Computed values

- Zn2SSe (space group P-4m2), at 1.5 GPa: DFT (LDA) volume per atom 19.7 Å3/atom
- tetragonal AgAuZnSiTe4 (space group I-4): DFT (PBEsol) volume per atom 28.9 Å3/atom
- trigonal NbTiSSe3 (space group P3m1): r2SCAN+D3(BJ) volume per atom 21.4 Å3/atom
- monoclinic ZnHg3S2Se2 (space group C2): DFT (r2SCAN) volume per atom 25.9 Å3/atom
- AuBe5-type ZrNi5 (space group F-43m): EAM (force field) volume per atom 12.2 Å3/atom
- rhombohedral In4AlAs3Sb2 (space group R3m), biaxially strained by +1.5% in the (0001) plane: MACE-MPA-0 (machine-learned potential) volume per atom 31.5 Å3/atom
- tetragonal InGa3P2Sb2 (space group P-4m2): DFT (PBEsol) volume per atom 25.4 Å3/atom
- Ga2MoWO8F2 (space group P-4m2): DFT (r2SCAN) volume per atom 13.1 Å3/atom